Computed values

* Cd2ZnMg2S2Te3 (space group Cm, no. 8): DFT-PBEsol (remark: doubtful) mean electronic relative permittivity 6.864, long-wavelength refractive index (mean over directions) 2.620
* TaNaAs2 (space group I-42d, no. 122): DFT-PBEsol (remark: doubtful) mean electronic relative permittivity 12.90, long-wavelength refractive index (mean over directions) 3.591
* HgNa2Rb2As2 (space group R-3m, no. 166): DFT-PBEsol (remark: doubtful) mean electronic relative permittivity 5.710, long-wavelength refractive index (mean over directions) 2.390
* Cd2SnO4 (cadmium stannate) (space group C2/m, no. 12): DFT-PBEsol (remark: doubtful) mean electronic relative permittivity 5.900, mean lattice thermal conductivity at 300 K 5.138 W/(m K), mean lattice thermal conductivity at 300 K with a single isotope of each element 5.182 W/(m K), long-wavelength refractive index (mean over directions) 2.429
* Ca2Cs2PAs (space group P4mm, no. 99): DFT-PBEsol mean electronic relative permittivity 6.160, long-wavelength refractive index (mean over directions) 2.482
* MgCaSrPSb (space group Cmc21, no. 36): DFT-PBEsol (remark: doubtful) mean electronic relative permittivity 9.474, mean lattice thermal conductivity at 300 K 2.630 W/(m K), mean lattice thermal conductivity at 300 K with a single isotope of each element 2.653 W/(m K), long-wavelength refractive index (mean over directions) 3.078
* ZnAg2SiSe3S (space group P1, no. 1): DFT (r2SCAN) mean electronic relative permittivity 6.745, long-wavelength refractive index (mean over directions) 2.597
* TiO2 (space group Pna21), -2% uniaxial strain along [010]: DFT (r2SCAN) mean electronic relative permittivity 2.986, long-wavelength refractive index (mean over directions) 1.728 [experiment: unstrained TiO2 (phase not stated): refractive index = 2.71 (average index); unstrained TiO2 (rutile, P42/mnm): electronic permittivity = 7.37 (weighted mean over directions)]
* WBa2O5 (space group Pnma, no. 62), +3.6% strain along the [100] axis, no transverse cell relaxation: r2SCAN+D3(BJ) mean electronic relative permittivity 4.112, long-wavelength refractive index (mean over directions) 2.028
* Ga5P3As2 (space group C2, no. 5): DFT-PBEsol (remark: doubtful) mean electronic relative permittivity 11.74, long-wavelength refractive index (mean over directions) 3.426
* NaHF2 (sodium bifluoride) (space group Pnnm, no. 58): r2SCAN+D3(BJ)-ATM mean electronic relative permittivity 1.746, long-wavelength refractive index (mean over directions) 1.321 [experiment: NaHF2 (R-3m): refractive index = 1.331 (at 589 nm, greatest principal value)]
* YInO3 (yttrium indium oxide) (space group Cm, no. 8): EV93 mean electronic relative permittivity 4.445, long-wavelength refractive index (mean over directions) 2.108
* SnO2 (tin dioxide) (space group P3221, no. 154): DFT (r2SCAN) mean electronic relative permittivity 3.475, long-wavelength refractive index (mean over directions) 1.864, birefringence (extraordinary less ordinary index) 0.038 [experiment: SnO2 (P42/mnm): refractive index = 2 (mean index); SnO2 (cassiterite, P42/mnm): size of the birefringence = 0.0973 (at 578 nm, 289 K); SnO2 (rutile, P42/mnm): electronic permittivity = 4 (directional average)]
* tetragonal barium molybdate, +2.4% strain along the [100] axis, no transverse cell relaxation: SOGGA11 mean electronic relative permittivity 3.223, long-wavelength refractive index (mean over directions) 1.795
* BiCaAsO6 (space group P312, no. 149), biaxial ε∥ = -0.5%, (11-20) plane: SG4 mean electronic relative permittivity 4.247, long-wavelength refractive index (mean over directions) 2.061
* AgLi3Ba4As4 (space group Imm2, no. 44), lattice parameters set to Ba4Li3AgP4 values: DFT (r2SCAN) (remark: doubtful) mean electronic relative permittivity 8.704, long-wavelength refractive index (mean over directions) 2.950